First-principles data

crystal	space group	case	theory	incompressibility [GPa]	experimental value
fluorite-type H2Nb	Fm-3m, #225	-	LDA	200	-
NaLiN2O6	R-3	-	PBE	32	-
thortveitite-type In2O7Si2	-	-	PET-OMAD-S (machine-learned potential)	158	-
CuIrMoW	Pmm2, #25	-	PBEsol	297	-
O3-NaO2Rh	-	+1% equibiaxial strain in (0001)	PBEsol	123	-
N2NbTa	P4/mmm, #123	-	PBEsol	346	-
IrNb3	Pm-3n, #223	-	PET-OMAD-S (machine-learned potential)	206	-
Ag3Mg4NiSb4	P-43m, #215	-	PET-OMAD-S (machine-learned potential)	67	-
Ag2AlCu	P3m1, #156	-	r2SCAN	113	-
ReSTe	F-43m, #216	-	PET-OMAD-S (machine-learned potential)	86	-
Re3Os	Pm-3n	-	r2SCAN	388	-
GaIn3N4	P-4m2, #115	-	PBEsol	145	-
TaZr2C2N	P3m1	-	PET-OMAD-S (machine-learned potential)	244	-
HNSr2	R-3m, #166	-	PBEsol	44	-
FeAs2	Pnnm	-	PET-OMAD-S (machine-learned potential)	142	-
Al3NiRu2	P-3m1, #164	-	PET-OMAD-S (machine-learned potential)	192	-
L10 IrNb	-	-	PET-OMAD-S (machine-learned potential)	253	bulk modulus = 301 GPa (CuAu type)
CaH2	Fm-3m, #225	-	PET-OMAD-S (machine-learned potential)	46	-
sulvanite Cu3NbTe4	P-43m, #215	-	PET-OMAD-S (machine-learned potential)	34	-
rock-salt BrK	-	-	PBEsol	16	bulk modulus = 15.1 GPa (rock salt, single crystal, from stiffness constants)
HfN4Nb2Ta	P4mm, #99	-	PET-OMat-S (machine-learned potential)	287	-
GeSi	P3m1, #156	-	PET-OMAD-S (machine-learned potential)	76	-
rock-salt BrTl	-	-	PET-OMAD-S (machine-learned potential)	22	BrTl (Pm-3m): bulk modulus = 22.5 GPa (298 K, adiabatic)
GaN3ScY	P3m1, #156	-0.75% equibiaxial strain in (0001)	PBEsol	205	-